Calculated properties

We ran r²SCAN+rVV10 on rev-vdW-DF2 geometries on an ordered monolayer of the phosphonic acid C10H6F17O3P (R-PO(OH)2 → RPO3H* + ½ H2, R = 1H,1H,2H,2H-perfluorodecyl) on (111) face of bare copper (2.6 molecules/nm², 1 per cell) (remark: this kind of calculation missed its lab check; such changes were mostly too negative) and found that its work function change upon coating is -0.95 eV.
We ran r²SCAN+rVV10 on rev-vdW-DF2 geometries on an ordered monolayer of C6H6O (R-OH → RO* + H*, R = phenyl, H* on a surface anion) on bare α-Al2O3(0001) (2.56 molecules per nm², 1 per cell) (remark: this kind of calculation missed its lab check; such changes were mostly too negative) and found that its WF shift vs. uncoated substrate (flat-band vacuum-level step) is -0.38 eV.
When an ordered monolayer of the amine C10H6F17N (R-NH2 → RNH2*, R = 1H,1H,2H,2H-perfluorodecyl) on bare W(110) (3.54 molecules per nm², 1 per cell) is calculated with optB88-vdW on rev-vdW-DF2 geometries (remark: this kind of calculation missed its lab check; such changes were mostly too negative; noisy by about 0.05 eV), the work function change upon coating is -1.35 eV.
We ran r²SCAN+rVV10 on rev-vdW-DF2 geometries on an ordered monolayer of the carboxylic acid C12H24O3 (R-COOH → RCOO* + H*, R = 11-hydroxyundecyl, H* on a surface anion) on bare monoclinic HfO2(-111) (4.58 molecules per nm², 2 per cell) (remark: this kind of calculation missed its lab check; such changes were mostly too negative) and found that its WF shift vs. uncoated substrate (flat-band vacuum-level step) is -0.50 eV.
We ran optB88-vdW on rev-vdW-DF2 geometries on an ordered monolayer of the phosphonic acid C12H11O3P (R-PO(OH)2 → RPO3H* + ½ H2, R = biphenyl-4-yl) on (0001) face of bare ruthenium (3.97 molecules/nm², 2 per cell) (remark: this kind of calculation missed its lab check; such changes were mostly too negative; noisy by about 0.05 eV) and found that its work function change upon coating is -2.64 eV.
When an ordered monolayer of the phosphonic acid C2H7O3P (R-PO(OH)2 → RPO3H* + ½ H2, R = ethyl) on (110) face of bare molybdenum (3.58 molecules/nm², 1 per cell) is calculated with r²SCAN+rVV10 on rev-vdW-DF2 geometries (remark: this kind of calculation missed its lab check; such changes were mostly too negative), the work function change upon coating is -2.22 eV.